Simulation summary

PBEsol on r2SCAN+rVV10 geometries predicts that rutile TiO2 with 2 Lu for Ti and 1 O vacancy in 12 formula units (lowest arrangement found, stress-free, space group Pm, the ideal rutile cell's axes a ≤ b) (remark: not checked against measurements; the rutile cell can't hold a distortion that may lower it) has a mean Born effective charge of Lu along a of 4.09 e, a mean Born effective charge of Lu along b of 4.09 e, a mean Born effective charge of Lu along c of 4.93 e, a mean Born effective charge of Ti along a of 5.47 e, a mean Born effective charge of Ti along b of 5.47 e and a mean Born effective charge of Ti along c of 6.28 e.